With r²SCAN, we obtain for Mg$_{6}$V$_{2}$O$_{9}$ (space group R$\bar{3}$) a calculated band gap of 0.8 eV.